DFT results

r2SCAN+rVV10 with PBEsol's Born charges and ε∞ run on perovskite-phase BaTiO3 with Cd occupying 1 of the Ba sites in 8 formula units, stress-free, space group Cm, pseudocubic axes a ≤ b ≤ c, single domain at 0 K and fixed strain (remark: this method missed its lab check; functionals disagree over twofold along one direction; functionals give different space groups; the cell is polar, so this may be a frozen ferroelectric's response) finished: static relative permittivity ε_r (lowest principal value) = 23.5, middle principal value of the diagonalised static permittivity tensor = 207, static dielectric constant κ along the highest-permittivity principal axis = 244
r2SCAN+rVV10 with PBEsol's Born charges and ε∞ run on perovskite KTaO3 with 4 Nb for Ta in 8 formula units, one quasi-random cell, stress-free, space group Cc, pseudocubic axes a ≤ b ≤ c, single domain at 0 K and fixed strain (remark: this method missed its lab check; the cell is polar, so this may be a frozen ferroelectric's response; the soft mode is very sensitive to the pseudopotentials) finished: static relative permittivity ε_r (lowest principal value) = 79.7, middle principal value of the diagonalised static permittivity tensor = 116, static dielectric constant κ along the highest-permittivity principal axis = 120
LDA run on anatase TiO2 with 4 V for Ti and 1 Ti vacancy in 16 formula units, lowest arrangement found, stress-free, space group C2, the ideal anatase cell's axes a ≤ b, single domain at 0 K and fixed strain (remark: the same calculation in r2SCAN+rVV10 missed its lab check; the cell is polar, so this may be a frozen ferroelectric's response) finished: static relative permittivity ε_r (lowest principal value) = 24.0, middle principal value of the diagonalised static permittivity tensor = 86.2, static dielectric constant κ along the highest-permittivity principal axis = 87.9
GGA-PBEsol run on rutile TiO2 with 1 Zn for Ti and 2 Ta for Ti in 16 formula units, lowest arrangement found, stress-free, space group Cm, the ideal rutile cell's axes a ≤ b, single domain at 0 K and fixed strain (remark: the same calculation in r2SCAN+rVV10 missed its lab check; the rutile cell can't hold a distortion that may lower it; functionals disagree on how polar it is; the cell is polar, so this may be a frozen ferroelectric's response; undoped rutile TiO2 comes out much too soft) finished: static relative permittivity ε_r (lowest principal value) = 163, middle principal value of the diagonalised static permittivity tensor = 230, static dielectric constant κ along the highest-permittivity principal axis = 251